Simulation summary

According to r2SCAN meta-GGA, KGdP2O7·2H2O [P2_1/c] has a per-atom electron population of the occupied H(1s) states of 0.4, a barycentre of the filled part of the H 1s band referenced to the valence band edge Ev of -6.70 eV, a per-atom electron population of the occupied P(3p) states of 1.1, a barycentre of the filled part of the P 3p band referenced to the valence band edge Ev of -4.86 eV, a per-atom electron population of the occupied O(2p) states of 5.0 and a barycentre of the filled part of the O 2p band referenced to the valence band edge Ev of -2.72 eV.

At the r2SCAN+rVV10 shifted to the HSE06 gap level, Zn4MnTe5 [P3m1] shows a calculated blueshift of the absorption onset from the bandgap of 0.23 eV, a direct absorption onset at α = 10 μm⁻¹ of 3.14 eV, a direct contribution to the absorption coefficient at 589 nm of 0.00 per μm and a photovoltaic efficiency limit of a 0.5 μm film from direct optical transitions of 11.6 %.

According to r2SCAN+rVV10, silver tetrachlorogallate [P-42c] has an in-plane (ab) electron effective mass of 0.48 m₀ and an electron mass parallel to the c-axis of 0.46 m₀.

At the r2SCAN meta-GGA level, Ra2AmSnO6 [Fm-3m] shows an electron effective mass of 1.40 m₀.

At the r2SCAN+rVV10 level, ZnAl2Te3Se [P1] shows an electron effective mass of 0.24 m₀.

At the r2SCAN meta-GGA level, Ti3InN [C2/m] shows a mean ε2 over 800–2500 nm (interband only, no Drude term) of 35.

At the r2SCAN meta-GGA level, TiNb14Al [P4/mmm] shows an optical reflectivity R at 450 nm of 54 %, an optical reflectivity R at 550 nm of 56 %, an optical reflectivity R at 633 nm of 65 % and an optical reflectivity R at 650 nm of 67 %.

According to r2SCAN meta-GGA, K2Mg(SeO3)2 [R-3m] has a hole effective mass mh* in the (001) plane of 5.8 m₀ and a hole eff. mass (c direction) of 8.5 m₀.

At the r2SCAN meta-GGA level, Y2ZrIr4Ga3 [P-4m2] shows an enthalpy of formation of -0.8 eV per atom.

According to r2SCAN + spin-orbit coupling, calcium hydrogen sulfide [P-3m1] has a bandgap (r2SCAN, SOC included) of 3.75 eV.

According to r2SCAN shifted to the HSE06 gap, LiRhF5 [C2/c] has a n(0) of 1.75, an ε∞ of 3.06, an optical constant n at 589 nm of 1.84, an optical birefringence (λ → ∞) of 0.047, a birefringence value (Δn) at λ = 589 nm of 0.069 and a direct absorption onset at α = 1 μm⁻¹ of 2.48 eV.

According to r2SCAN meta-GGA, Ti2PdPt5 [Pbam] has a volume of 15 Å^3/atom.

According to r2SCAN meta-GGA, UIrSi [Pnma] has a bulk elastic modulus of 161 GPa.

According to r2SCAN meta-GGA, Zr6MnCu [I4/mmm] has a net magnetic moment μ of 0.3 μB per atom.

At the r2SCAN meta-GGA level, Mg3Mn4S8 [C2/m] shows a bulk elastic modulus of 71 GPa.

At the r2SCAN+U+rVV10 level, K3NiCl6 [P4/mnc] shows a volume of 27 Å^3/atom.